4H-SiC (space group P63mc), interstitial Co, net spin 2 μB at charge +1 and 1 μB at charge 0, in a metastable form at charge +1 by HSE06 + one-dimensional multiphonon theory (remark: one charge is never the lowest (negative U); from an extrapolated curve; other routes probably dominate; such values missed their lab check badly, and real capture can be far faster) → hole capture cross-section σp at 150 K via direct multiphonon emission, defect charge q = 0 before capture 1.6e-19 cm², hole capture cross-section σp at 450 K via direct multiphonon emission, defect charge q = 0 before capture 6.9e-19 cm², hole capture coefficient Cp at 300 K by direct multiphonon capture, initial charge state 0 2.6e-12 cm³/s, thermal activation energy of σp near 300 K, hole capture by the defect in charge state 0 0.04 eV